[r²SCAN] Sc3TaSn2 (space group #164): elastic modulus C33 = 144.6 GPa, elastic modulus C44 = 42.66 GPa, Voigt-Reuss-Hill Poisson ratio ν_VRH = 0.306, polycrystalline longitudinal elastic wave velocity vl = 4.556 km/s, transverse elastic wave velocity in the polycrystal = 2.408 km/s, Debye temperature from elastic constants = 289.4 K
[WC] Ba3Sr3Pb2SbGe3 (space group #5), biaxially strained by +2% in the (010) plane: electronic DOS in a window of about ±0.4 eV centered on the Fermi energy = 0.524 states/eV per atom